Simulation summary

Q: What does TPSS give for SnSi5C6 (P3m1, no. 156)?
A: The harmonic mean of the directional hole effective masses is 0.599 m_0.

Q: What does RPBE give for Ag2AuSn (P3m1, no. 156) (+1% biaxial strain in the (0001) plane)?
A: The volume is 21.1 Å3/atom.

Q: What does LDA give for gamma-molybdenum monocarbide (-1% uniaxial strain along [0001]) (remark: without LO-TO splitting)?
A: The top zone-centre optical mode is 634 cm^-1.

Q: What does HSE06 give for tin(IV) oxide (P3221, no. 154) (on the lattice of TiO2)?
A: The calculated lowest direct bandgap is 3.636 eV.
Measurements on SnO2 (P42/mnm) find a band gap of 3.5 eV (n-type electrode).

Task: estimate the PBE result for ordered In0.5Al0.5BP2 (Amm2, no. 38) (+2% uniaxial strain along [001]).
Answer: calculated lowest direct bandgap 0.470 eV

Q: What does PBE+D3(BJ) give for AlB7N6P2 (Pm, no. 6) (at 1 GPa)?
A: The distance from aluminum to the furthest atom in its first coordination sphere is 2.706 angstrom and the volumetric strain is -3.446 %.

Q: What does PET-OMat-S (machine-learned potential) give for AuNiPdSn (P3m1, no. 156) (-1% biaxial strain in the (11-20) plane)?
A: The volume is 18.5 Å3/atom.

Q: What does PBEsol give for caesium silver bismuth bromide double perovskite (-2.25% uniaxial strain along [111])?
A: The one-third of the trace of the high-frequency dielectric tensor is 5.505, the mean long-wavelength refractive index is 2.346 and the birefringence (ne − no) is -0.007.

Task: estimate the MACE-MPA-0 (machine-learned potential) result for NbCo3 (Pm-3m, no. 221) (on the lattice of NbZn3).
Answer: longitudinal sound speed in the polycrystalline material 3.567 km/s, S-wave velocity of the polycrystalline material 2.225 km/s and θD from the mean sound velocity 293.8 K

Q: What does PET-MAD-S 1.6+D3(BJ) (machine-learned potential) give for In2SeS (P-6m2)?
A: The G_VRH is 16.26 GPa, the Young's modulus E in the Hill approximation is 41.48 GPa, the c11 is 73.63 GPa, the c12 is 26.73 GPa, the c13 is 13.72 GPa and the c33 is 39.27 GPa.

Task: estimate the PBEsol result for Zn2SnS3 (P-3m1, no. 164).
Answer: c33 130.5 GPa, c44 40.04 GPa, Poisson's ratio from the Hill-averaged bulk and shear moduli 0.317, longitudinal sound speed in the polycrystalline material 4.933 km/s, S-wave velocity of the polycrystalline material 2.551 km/s and θD from the mean sound velocity 323.4 K

Q: What does SevenNet-0 (machine-learned potential) give for Fe2CoPd2Ni3 (C2/m, no. 12) (+0.8% biaxial strain in the (010) plane)?
A: The volume is 12.3 Å3/atom.